When diffusion of oxygen along the Σ3 (111)[1-10] symmetrical tilt grain boundary in face-centered cubic iridium is calculated with r2SCAN (remark: this method missed its lab check), the migration barrier of the interstitial O (along [1-10]) is 2.41 eV and the migration barrier of the interstitial O (along [11-2]) is 2.41 eV.

We ran PBEsol on O diffusion along the Σ11 (332)[1-10] symmetric tilt grain boundary in fcc Cu (remark: the same calculation in r2SCAN missed its lab check) and found that its migration barrier of the interstitial O (along [1-10]) is 0.29 eV and its migration barrier of the interstitial O (along [11-3]) is 1.28 eV.